{"compound": "single Ga atom adsorbed on clean AlN(10-10)", "method": "rev-vdW-DF2", "remark": "the same calculation in r2SCAN+rVV10 missed its lab check on barriers", "hopping diffusion barrier E_hop along the lowest-barrier direction [eV]": 0.153}
{"compound": "B in a subsurface interstitial site of TiN(100)", "system": "areal boron concentration 1.4 nm⁻², lowest-energy configuration with the atom 2.15–4.3 Å below the surface", "method": "RPBE on rescaled rev-vdW-DF2 geometries", "remark": "the same calculation in rev-vdW-DF2 missed its lab check on pure metals", "E_abs(B) vs. BH₃(g) − 3/2 H₂(g) (exothermic if < 0) [eV]": 4.13, "energy with respect to surface-adsorbed B [eV]": 3.19}
{"compound": "Co(0001) clean surface", "system": "reaction WF4* → WF3* + F* (further dissociation; following WF6 → WF5* + F* and then WF5* → WF4* + F*; the grafted W is bonded to five Co of the surface), slab model with a 0.84 nm² lateral cell", "method": "r²SCAN+rVV10", "remark": "not checked against measurements", "net energy change on reaction, ΔE [eV]": 1.33, "energy of reaction to the product, lowest-energy site found [eV]": 0.85}
{"compound": "otherwise clean Si(001)-2×1, with its top layer of Ge", "system": "reaction CH2CH(CH3)2* → H* + CH2C(CH3)2(g) (β-hydride elimination; the group's β H atom goes to a surface Ge atom that is two bonds from its site) at the two atoms of one dimer (Ge-CH2CH(CH3)2 and Ge-H), 2.36 nm² cell", "method": "r²SCAN+rVV10", "remark": "its k-points omit Γ, so the gap may be too wide", "E_HOMO (slab, vs. vacuum, before reaction) [eV]": -5.19, "energy of the slab's lowest unoccupied state relative to the vacuum level before reaction [eV]": -4.29}
{"compound": "tetragonal (P42/nmc) Hf₀.₅Zr₀.₅O₂:Al,F with Al at a cation-site fraction of 6.25% and F at an anion-site fraction of 3.12%", "system": "σ = 0, single SQS configuration, Hf₁₅Zr₁₅Al₂O₆₂F₂", "method": "PBEsol", "remark": "not checked against measurements", "minimum pseudocubic lattice parameter [angstrom]": 5.043, "second-longest pseudocubic lattice parameter [angstrom]": 5.050, "pseudocubic long-axis length [angstrom]": 5.186}
{"compound": "SiF₄ + (CH₃)₃CNH₂ → SiF₃NHC(CH₃)₃ + HF (gas-phase protonolysis)", "method": "ωB97M-V//ωB97X-D3(BJ)", "ratio of the Eckart tunneling-corrected to the uncorrected rate constant for the highest TS at 100 °C": 1.4, "ratio of the Eckart tunneling-corrected to the uncorrected rate constant for the highest TS at 200 °C": 1.2, "ratio of the Eckart tunneling-corrected to the uncorrected rate constant for the highest TS at 300 °C": 1.1, "ratio of the Eckart tunneling-corrected to the uncorrected rate constant for the highest TS at 400 °C": 1.1}
{"compound": "alpha-Al2O3", "space_group": "R-3c", "system": "Cl on O's site next to a vacancy of Al, in its lowest form at each charge", "method": "HSE06", "remark": "the supercell may bias an open shell's anisotropy; not checked against measurements", "thermodynamic transition level ε(-1/-2) relative to the valence band maximum at a hydrostatic volumetric strain of -1.5% [eV]": 2.109, "thermodynamic transition level ε(-1/-2) relative to the valence band maximum at a hydrostatic volumetric strain of +1.5% [eV]": 2.041, "defect level E(-1/-2) − Ev, (001) biaxial strain of -2% [eV]": 2.151, "defect level E(-1/-2) − Ev, (001) biaxial strain of +2% [eV]": 1.812, "ε(-1/-2) − E_VBM for the lowest-energy orientation under [100] uniaxial stress at -1% strain [eV]": 2.075, "ε(-1/-2) − E_VBM for the lowest-energy orientation under [100] uniaxial stress at +1% strain [eV]": 2.048}
{"compound": "As-on-Al substitution close to the Al₂O₃/In₀.₅Ga₀.₅As(001) interface, In₀.₅Ga₀.₅As cation-terminated", "system": "5.8 Å into the amorphous Al2O3 from interface 1, the upper cation-terminated (001) face of In0.5Ga0.5As against Al2O3, at a site bonded to 5 O, Fermi level at the VBM of In0.5Ga0.5As, against grey As and fcc Al", "method": "r2SCAN", "remark": "one site in one model; not checked against measurements", "E_f (q = +2) [eV]": 6.66, "E_f (q = +1) [eV]": 6.91}
{"compound": "RhAl", "space_group": "Pm-3m", "system": "K dopant on an Al site", "method": "PBEsol on r²SCAN geometries", "remark": "not checked against measurements", "K impurity formation energy, referenced to bulk K and bulk Al [eV]": 5.44}
{"compound": "Si₂Cl₆ adsorbed on the silicon-terminated (112) face of tetragonal MoSi₂ already carrying 16.9 silicon adatoms per square nanometer", "system": "slab area 1.24 × 10⁻¹⁴ cm² per cell", "method": "rev-vdW-DF2", "remark": "the surface itself rearranges; the layer rearranges into a lower form than its reference; the layer has a lower arrangement that the search missed", "total net Bader charge summed over the adsorbate atoms [e]": -0.10, "adsorption-induced work function change [eV]": 0.01, "upper end of the adsorbate's harmonic vibrational spectrum [cm^-1]": 575}
{"compound": "O vacancy near the interface of m-HfO₂(001) on a-SiO₂", "system": "5.9 Å from interface 1 in m-HfO₂", "method": "TASK", "remark": "one site in one model; shallow levels aren't counted", "stable charge state with the Fermi level at the VBM of monoclinic HfO₂ [e]": 2, "lowest-formation-energy charge state for EF at the conduction band edge of m-HfO₂ [e]": -2}
{"compound": "orthorhombic Hf0.5Zr0.5O2(100) on amorphous SiO2", "system": "Hf atom (bonded to 6 O at 2.01 to 2.72 Å and 1 F at 2.11 Å; bonded to the added F; 0.8 Å into the orthorhombic Hf0.5Zr0.5O2 from the interface) at an O vacancy with added F (charge -1; 0.7 Å into the orthorhombic Hf0.5Zr0.5O2 from the interface) in a stack", "method": "HSE06", "remark": "one small model of the interface; the alloy is an ordered stand-in", "ground-state IAO charge of Hf [e]": 1.68}
{"compound": "isolated h-BN monolayer", "system": "one impact of a neutral 15 eV Ar atom, incident along the normal, aimed at a point 0.1 Å from the highest B atom, on a line that passes 0.10 Å from B at the top and 1.38 Å from N at the top, slab at 0 K, at the moment of the greatest force on the projectile", "method": "r2SCAN", "remark": "not checked against measurements; one trajectory, not a mean", "potential energy referenced to the undisturbed surface and a distant projectile [eV]": 8.72}
{"compound": "Ge(100) slab with Cl surface coverage of 9.4 atoms per square nanometre, built from the bare p(2×2) surface with buckled dimers", "system": "removal of one surface atom as GeCl2(g), periodic surface cell, 1.28 nm² in area", "method": "rev-vdW-DF2//r²SCAN+rVV10", "remark": "not checked against measurements; a rebuilt layer, which a real surface needn't reach; an upper bound", "E_removal (easiest site found, any ligands from the surface) [eV]": 0.61}
{"compound": "(101) surface of α-cristobalite SiO₂ with 4.9 Q³ silanols/nm²", "system": "band of the Si-O stretch of O bonded to Hf and Si (mixed with the symmetric N-C stretch of CH3 bonded to N; the lower in wavenumber of 2 such; one mode per cell) at the reacting site after the step Hf-O-H* + SiH(NMe2)3 → Hf-O-SiH(NMe2)2* + HNMe2 (earlier: HfCl4 binds at O-H and loses Cl as HCl, then H2O replaces the grafted group's Cl with OH, releasing HCl (three times)), computational cell 1.6 nm² in area", "method": "PBEsol", "remark": "not checked against measurements; the product may have lower forms", "IR intensity per cell with the field normal to the surface [km/mol]": 140}
{"compound": "germanium-doped Hf₀.₇₅Zr₀.₂₅O₂ in the polar Pca2_1 phase, Ge on 6.25% of cation sites", "system": "σ = 0, single SQS configuration, Hf₂₃Zr₇Ge₂O₆₄", "method": "r²SCAN+rVV10", "mean static dielectric constant at fixed strain": 23.4, "long-axis (a) static dielectric constant, strain-clamped": 19.0, "εb at fixed strain (static)": 25.9, "static relative permittivity εr along the polar c-axis at constant strain": 25.3}